Computed values

When C$_{18}$H$_{13}$BrO$_2$S (P2$_1$) is calculated with HSE06, the calculated least direct gap is 2.75 eV and the calculated band gap with spin-orbit coupling is 2.71 eV.
When MnVTe$_4$ (P2/m) is calculated with r2SCAN+rVV10, the elastic constant (C44) is 9.1 GPa, the elastic constant (C55) is 8.9 GPa, the elastic constant (C66) is 25.9 GPa, the elastic constant (C15) is -1.3 GPa, the elastic constant (C25) is -0.8 GPa and the elastic constant (C35) is 0.5 GPa.
When TlAlGeO4 (P31c) is calculated with r2SCAN, the energy of formation is -2.15 eV/atom.
We ran r2SCAN on the Mössbauer signal from 193Ir nuclei in V$_2$CoIr$_2$CuAl$_2$ (P$\bar{4}$m2) and found that its mean isomer shift against Ir metal is 1.34 mm/s.